Computed values

cubic In3O4 [Fd-3m, #227] | HSE06 | net magnetization: 0.00 Bohr magnetons per atom
tetragonal La2Sc2O [P4/mmm, #123] | r²SCAN | net magnetization: 0.00 Bohr magnetons per atom
wadeite-type Rb2HfSi3O9 | HSE06 | net magnetization: 0.00 Bohr magnetons per atom
cubic Hf4C3N [Pm-3m, #221] | r²SCAN | net magnetization: 0.00 Bohr magnetons per atom
AgZnInTe3 [Cm] | r²SCAN | net magnetization: 0.00 Bohr magnetons per atom
monoclinic CdSbAs [C2, #5] | r²SCAN+rVV10 | net magnetization: 0.00 Bohr magnetons per atom
ScIr2Si2 [I4/mmm] | r²SCAN | net magnetization: 0.00 Bohr magnetons per atom
triclinic MnTaO4 [P-1, #2] | r²SCAN+U | net magnetization: 0.00 Bohr magnetons per atom
Li7BiO6 [R3] | r²SCANh | net magnetization: 0.00 Bohr magnetons per atom
tetragonal LaMg6Sn2 [P4/mmm, #123] | r²SCAN | net magnetization: 0.00 Bohr magnetons per atom
tetragonal BeGeP2 [I-42d, #122] | r²SCAN | net magnetization: 0.00 Bohr magnetons per atom
trigonal BaBi2O6 [P-31m, #162] | PBE0 | net magnetization: 0.00 Bohr magnetons per atom
tetragonal CoRu8 [I4/mmm, #139] | r²SCAN (remark: the magnetic order is undecided) | net magnetization: 0.25 Bohr magnetons per atom
tetragonal Li4Pd3 [I4/mmm, #139] | vdW-DF-cx | net magnetization: 0.00 Bohr magnetons per atom
tetragonal Nb2Te [P4/nmm, #129] | vdW-DF3-opt2 | net magnetization: 0.00 Bohr magnetons per atom
rhombohedral Ti3Co4Ga [R-3m, #166] | r²SCAN | net magnetization: 0.38 Bohr magnetons per atom
rhombohedral Pt3Cd2In2 [R-3m, #166] | r²SCAN | net magnetization: 0.00 Bohr magnetons per atom
tetragonal ordered Mg0.25Zn0.75Te [I-42m, #121] | HSEsol | net magnetization: 0.00 Bohr magnetons per atom
tetragonal CaLa2Te4 [I-42d, #122] | r²SCAN+rVV10 | net magnetization: 0.00 Bohr magnetons per atom
tetragonal Zr2TlIn [P4/mmm, #123] | r²SCAN | net magnetization: 0.00 Bohr magnetons per atom
rhombohedral Bi2SeS2 [R-3m, #166] | r²SCAN+D4 | net magnetization: 0.00 Bohr magnetons per atom
tetragonal Rb2GeBr2F4 [I4/mmm, #139] | optB86b-vdW | net magnetization: 0.00 Bohr magnetons per atom
TiGeSb [P4/nmm] | r²SCAN | net magnetization: 0.00 Bohr magnetons per atom
monoclinic MgZn2Te3 [Cc, #9] | r²SCAN | net magnetization: 0.00 Bohr magnetons per atom